DFT results

| crystal | space group | method | shear modulus μ [GPa] | E-modulus [GPa] |
|---|---|---|---|---|
| Fe7Ge5O18 | P1 | r2SCAN+U+rVV10 | 67 | 182 |